According to r²SCAN, Y3Mg3CuAuZn (P-6, hexagonal) has an electrons per atom (filled shells, Zn 3d) of 9.9 and a band centre from the Fermi level (filled shells, Zn 3d) of -7.17 eV. According to r2SCAN+rVV10, K3PbNp3S8 (R-3m, rhombohedral) has an electrons per atom (filled shells, K 3p) of 6.0, a band centre from the Fermi level (filled shells, K 3p) of -14.24 eV, an electrons per atom (filled shells, Pb 6s) of 1.9, a band centre from the Fermi level (filled shells, Pb 6s) of -6.78 eV, an electrons per atom (filled shells, Pb 6p) of 1.6 and an electrons per atom (filled shells, Np 6d) of 2.2. According to r2SCAN+rVV10, C10H12N4OS (P-1) has an electrons per atom (filled shells, N 2p) of 3.4, a band centre from the valence band top (filled shells, N 2p) of -5.73 eV, an electrons per atom (filled shells, S 3p) of 4.4 and a band centre from the valence band top (filled shells, S 3p) of -1.51 eV. According to r²SCAN, Sc2NbRh5B2 (P4/mbm, tetragonal) has an electrons per atom (filled shells, Sc 3d) of 1.7, a band centre from the Fermi level (filled shells, Sc 3d) of -3.05 eV, an electrons per atom (filled shells, Nb 4d) of 4.0, a band centre from the Fermi level (filled shells, Nb 4d) of -3.52 eV, an electrons per atom (filled shells, Rh 4d) of 8.2 and a band centre from the Fermi level (filled shells, Rh 4d) of -3.60 eV. At the r²SCAN level, CsK2F3 (P-3m1, trigonal) shows an electrons per atom (filled shells, Cs 5p) of 5.9, a band centre from the valence band top (filled shells, Cs 5p) of -5.27 eV, an electrons per atom (filled shells, K 3p) of 6.0, a band centre from the valence band top (filled shells, K 3p) of -9.81 eV, an electrons per atom (filled shells, F 2p) of 5.8 and a band centre from the valence band top (filled shells, F 2p) of -0.30 eV. At the r2SCAN+rVV10 level, C14H19NO5S (P2_1, monoclinic) shows an electrons per atom (filled shells, N 2p) of 4.0, a band centre from the valence band top (filled shells, N 2p) of -4.85 eV, an electrons per atom (filled shells, S 3p) of 1.3 and a band centre from the valence band top (filled shells, S 3p) of -7.04 eV. At the r²SCAN level, Sc6Zn5Ge (Cmmm, orthorhombic) shows an electrons per atom (filled shells, Sc 3d) of 2.1, a band centre from the Fermi level (filled shells, Sc 3d) of -1.69 eV, an electrons per atom (filled shells, Zn 3d) of 9.9, a band centre from the Fermi level (filled shells, Zn 3d) of -7.33 eV, an electrons per atom (filled shells, Ge 4s) of 1.5 and a band centre from the Fermi level (filled shells, Ge 4s) of -8.96 eV. At the r2SCAN+rVV10 level, C16H18ClNO2S (P-1) shows an electrons per atom (filled shells, C 2p) of 2.8, a band centre from the valence band top (filled shells, C 2p) of -4.70 eV, an electrons per atom (filled shells, H 1s) of 0.7, a band centre from the valence band top (filled shells, H 1s) of -5.54 eV, an electrons per atom (filled shells, O 2p) of 4.7 and a band centre from the valence band top (filled shells, O 2p) of -2.97 eV. At the r2SCAN+rVV10 level, C4H6N11NaO2 (C2/c, monoclinic) shows an electrons per atom (filled shells, C 2p) of 2.2, a band centre from the valence band top (filled shells, C 2p) of -5.97 eV, an electrons per atom (filled shells, O 2p) of 5.1, a band centre from the valence band top (filled shells, O 2p) of -3.79 eV, an electrons per atom (filled shells, N 2p) of 3.2 and a band centre from the valence band top (filled shells, N 2p) of -4.45 eV. According to r²SCAN, Mg2Si2As3P (C2) has an electrons per atom (filled shells, Si 3p) of 2.4, an electrons per atom (filled shells, As 4s) of 1.6, a band centre from the valence band top (filled shells, As 4s) of -10.46 eV, an electrons per atom (filled shells, As 4p) of 4.1, a band centre from the valence band top (filled shells, As 4p) of -2.28 eV and an electrons per atom (filled shells, P 3p) of 4.2. According to r²SCAN, Sr2Mg3Zn (R-3m, rhombohedral) has an electrons per atom (filled shells, Zn 3d) of 10 and a band centre from the Fermi level (filled shells, Zn 3d) of -7.05 eV. According to r²SCAN, BaLaRu2Ge2 (P4mm, tetragonal) has an electrons per atom (filled shells, Ba 5p) of 5.9, a band centre from the Fermi level (filled shells, Ba 5p) of -13.97 eV, an electrons per atom (filled shells, La 5d) of 2.2, a band centre from the Fermi level (filled shells, La 5d) of -2.34 eV, an electrons per atom (filled shells, La 4f) of 0.2 and a band centre from the Fermi level (filled shells, La 4f) of -1.92 eV. According to r²SCAN, La3IrIn3Si2 (P-62m) has an electrons per atom (filled shells, In 5s) of 1.1, a band centre from the Fermi level (filled shells, In 5s) of -6.11 eV, an electrons per atom (filled shells, In 5p) of 2.0, a band centre from the Fermi level (filled shells, In 5p) of -3.14 eV, an electrons per atom (filled shells, Si 3p) of 2.9 and a band centre from the Fermi level (filled shells, Si 3p) of -2.36 eV. According to r2SCAN+U+rVV10, FrMoCl6 (C2/c, monoclinic) has an electrons per atom (filled shells, Mo 4d) of 4.4, an electrons per atom (filled shells, Cl 3p) of 5.4 and a band centre from the valence band top (filled shells, Cl 3p) of -2.14 eV. According to r2SCAN+rVV10, CsRbUSe3 (C2/c, monoclinic) has an electrons per atom (filled shells, Cs 5p) of 6.0, a band centre from the valence band top (filled shells, Cs 5p) of -8.50 eV, an electrons per atom (filled shells, Rb 4p) of 6.0, a band centre from the valence band top (filled shells, Rb 4p) of -10.90 eV, an electrons per atom (filled shells, U 6d) of 2.4 and an electrons per atom (filled shells, U 5f) of 2.8. According to r²SCAN, CaAu2In (P6_3/mmc, hexagonal) has an electrons per atom (filled shells, Au 5d) of 9.7, a band centre from the Fermi level (filled shells, Au 5d) of -4.69 eV, an electrons per atom (filled shells, In 5s) of 1.5, a band centre from the Fermi level (filled shells, In 5s) of -5.62 eV, an electrons per atom (filled shells, In 5p) of 2.6 and a band centre from the Fermi level (filled shells, In 5p) of -2.87 eV.